Simulation summary

Formula  Space group  System  Method  Result  observed
triclinic Ba4Ni3Cr(P2O7)4  #1  -  r2SCAN+U  formation energy -2.6 eV per atom  -
orthorhombic NbPdTe5  #62  -  r2SCAN+rVV10  formation energy -0.4 eV per atom  -
Na2GeSe3  Cmc21  -  r2SCAN+rVV10  bulk modulus 26 GPa  -
monoclinic PdWO4  #15  -  r2SCAN+U  bulk modulus 20 GPa  -
CrB-type ThRu  -  -  DFT (r2SCAN)  mean surface energy of the equilibrium shape 1.23 J/m²; share of the equilibrium shape on its main form of face 34 %; flatness of the equilibrium shape 1.31; elongation of the equilibrium shape 1.05; sphericity of the equilibrium shape 0.91; formation energy of a 5 nm particle -0.314 eV per atom  -
triclinic Zn2Ga2S5  #1  -  DFT (r2SCAN)  calculated least direct gap 2.24 eV  -
(001) orthorhombic Ca2MoO4 surface  #61  -  DFT (r2SCAN)  work function 1.7 eV  -
(010) orthorhombic KLaCu2Sb2S6 surface  #31  -  the study of adsorption in HSE06+D4 (starting from r2SCAN+rVV10's structures)  adsorption energy of CO by HSE06+D4 -0.48 eV  -
monoclinic Mg5PtV12O36  #12  no spin  DFT (r2SCAN)  density 4.18 g/cm³; cohesive energy 5.74 eV/atom  -
(0001) rhombohedral GeSi surface  #166  -  DFT (r2SCAN)  ionization potential 5.0 eV  -
Pd4SbTe6I  P3m1  -  r2SCAN+rVV10  volume 25 Å³ per atom  -
hexagonal manganese monoarsenide  #194  -  DFT (r2SCAN)  density 6.04 g/cm³; energy above competing phases 34 meV/atom; cohesive energy 3.46 eV/atom; states at Fermi level 0.33 per eV per atom  MnAs (phase not stated): density = 6.18 g/cm³ (hexagonal)
cubic Cu3Tl2S2  #199  -  r2SCAN+rVV10  density 7.77 g/cm³; cohesive energy 3.54 eV/atom; states at Fermi level 0.216 per eV per atom  -
tetragonal Ir2Ga2Sn  #116  -  hybrid DFT (HSE06)  calculated band gap 0.0 eV  -
Zr3Te4  P-3m1  -  r2SCAN+rVV10  bulk modulus 50 GPa  -
CeBiHf6Si8O32  I-4  -  DFT (r2SCAN)  formation energy -3.2 eV per atom  -